First-principles data

With optB88-vdW, we obtain for a nanosheet of NbWS₂Se₂ (C2/m, monoclinic) (1L nanosheet) a calculated band gap of 0.00 eV.
Calculations on Br substituting for Se (6-fold site) in Nb3Se4 (P63/m) (1 in 24) with DFT-HSE06 yield a density of states within about 0.4 eV of the Fermi level of 0.240 states/eV per atom.
With DFT-PBEsol, we obtain for Rh₂Sn(110) (Pnma, orthorhombic) (5.0-Å-thick slab) a surface energy of 1.80 J/m².
With DFT-PBEsol, we obtain for the (110) surface of Ba2HoTaO6 (Fm-3m) (11.9 Å film) (remark: doubtful: the run may have ended in a false, metastable or unconverged electronic or spin state) a surface energy of 1.37 J/m².
With DFT-HSE06, we obtain for Au₅Sn₄(110) (I4/m, tetragonal) (14.4-Å-thick slab) a calculated band gap of 0.00 eV.
Calculations on Br substituting for S in HfSTe (P21/m) (1 in 8) with r²SCAN+D3(BJ) yield a substitution energy of 0.59 eV.
Calculations on Rh₃NiAl₆(112̄0) (P3m1, trigonal) (8.2-Å-thick slab) with vdW-DF2 (remark: doubtful) yield a density of states within about 0.2 eV of the Fermi level of 0.539 states/eV per atom.
With PBEsol+DMFT, we obtain for an As_Co center in B2 CoFe (Pm3̄m, cubic) (substitution level 1/16) a largest lasting moment of a d shell in the paramagnet of 2.278 μB and a largest instantaneous moment of a d shell of 2.595 μB.
Calculations on InGa₄AsSb₄ (Imm2, orthorhombic) with PET-MAD-S 1.6 (machine-learned potential) yield an energy of formation of -0.27 eV per atom.
Calculations on AgCrTe₂(101̄0) (R3̄m, rhombohedral) (4.5-Å-thick slab) with DFT-r2SCAN yield a density of states within about 0.2 eV of the Fermi level of 0.354 states/eV per atom, a spin polarisation near the Fermi level of 71.30 % and a largest spin moment on one atom of 4.022 μB.
With DFT (LDA), we obtain for a Sb_Bi center (site 1 of 2) in a sheet of SnGeBi₄Te₈ (doped with 12.5% antimony) a calculated widest gap near the Fermi level of 0.656 eV and a calculated gap between filled and empty levels of 0.656 eV.
With r²SCAN+D4, we obtain for orthorhombic BaCu₂S₂(001) (5.1-Å-thick slab) an ionization potential of 3.79 eV.
With rVV10, we obtain for a nanosheet of NbSeTe (R3m, rhombohedral) (1L nanosheet) (remark: doubtful) a work function of 5.40 eV.
Calculations on a V_S× center (site 4 of 4) in Y₅S₇ (C2/m, monoclinic) (periodic cell with 36 atoms) with TASK yield a density of states within about 0.4 eV of the Fermi level of 0.142 states/eV per atom.
Calculations on a Pb_Bi center in Laves phase RbBi₂ (substitution level 1/16) with DFT-r2SCAN (remark: doubtful: the k-mesh, or the interpolation on it, may be too coarse) yield a density of states within about 0.4 eV of the Fermi level of 0.295 states/eV per atom.
Calculations on NaPbIrH₆(110) (F4̄3m, cubic) (7.8-Å-thick slab) with DFT-HSE06 yield a calculated band gap of 2.69 eV.
With DFT-PBEsol, we obtain for Ti₂Cr₂C₃N (R3̄m, rhombohedral) an elastic constant C33 of 561.1 GPa, an elastic constant C44 of 189.1 GPa, a Poisson's ratio (Hill average) of 0.250, a longitudinal speed of sound in a polycrystal of 9.848 km/s, a transverse speed of sound in a polycrystal of 5.684 km/s and an elastic Debye temperature of 908.8 K.
Calculations on Nb₅Te₄ (I4/m, tetragonal) with r²SCAN+SOC yield a density of states within about 0.4 eV of the Fermi level of 0.605 states/eV per atom.
With DFT (LDA), we obtain for Sr₂CaRuO₆ (Fm3̄m, cubic) (remark: not the ground state; doubtful) a volume of 13.1 Å³ per atom.
With HSE12, we obtain for Ta₂Pd(110) (Fmmm, orthorhombic) (13.8-Å-thick slab) a calculated band gap of 0.00 eV.
Calculations on Ca₂Pd₂Au₃(001) (C2/m, monoclinic) (19.2-Å-thick slab) with DFT-PBEsol yield a density of states within about 0.2 eV of the Fermi level of 0.342 states/eV per atom.
With r²SCAN+rVV10, we obtain for a Sb_Sn center in Zr₅Sn₃P (P6₃/mcm, hexagonal) (substitution level 1/12) a density of states within about 0.4 eV of the Fermi level of 0.457 states/eV per atom.
With r²SCAN+SOC, we obtain for MgLaSi₂(110) (I4₁/amd, tetragonal) (7.6-Å-thick slab) a work function of 3.63 eV.
Calculations on the (100) surface of BaLaNO (Pca21) (3.7 Å film) with DFT-r2SCAN yield a surface energy of 0.60 J/m².